DFT results

* clean RuAl(110) surface, surface Ru atom (bonded to 6 Al and 4 Ru, and to Al of the adsorbate; level with the adsorbate-free surface's top heavy atom) beside reacted AlCl3 (split into AlCl2 (on Ru) and Cl (on Al and Ru)), adsorbed at an areal density of 1.00/nm²: RPBE ΔSCF on r2SCAN+rVV10 geometries (remark: its lab check passed, but had no case like this; its calibration, in a metal, may not carry over; other products may be lower) Ru 3d5/2 binding energy (referenced to the Fermi level, calibrated to one measured line) 278.76 eV
* O-precovered Ru(0001) (0.25 ML, hcp sites, 2×2), surface Ru atom (bonded to O and 9 Ru, and to P of the adsorbate; 1.0 Å below the adsorbate-free surface's top heavy atom; one of 2 alike) beside reacted PH3 (split into PH2 (on Ru) and H (on Ru)), adsorbed at an areal density of 0.99/nm²: RPBE ΔSCF on r2SCAN+rVV10 geometries (remark: its lab check passed, but had no case like this; other products may be lower) Ru 3d5/2 binding energy (referenced to the Fermi level, calibrated to one measured line) 280.04 eV, Ru 3d5/2 chemical shift referenced to the substrate's own Ru 3d5/2 line 0.05 eV